Calculated properties

C15 RbBi2, substitutional Cd on the Bi site, Cd doping level: 25%
functional: r²SCAN
lattice constant a: 9.472 Å
mean distance from the doped site to its 6 nearest neighbours: 3.239 Å
change in volume per atom: -5.918 %

Al2O3, (100) film, about 12 Å thick
functional: GLLB-SC
calculated band gap: 8.2 eV

Y3Sc2InN6 (P2/m), neutral vacant Sc site, 24-site supercell
functional: GGA-PBEsol
remark: doubtful: the moment doesn't fit the electron count, so bands are partly filled on this k-mesh
calculated widest gap near the Fermi level: 1.180 eV
calculated gap between filled and empty levels: 0.000 eV

ordered AlAs0.5Sb0.5 (R3m)
functional: TPSS
lowest optical phonon at the zone centre (negative if imaginary): 58.67 cm⁻¹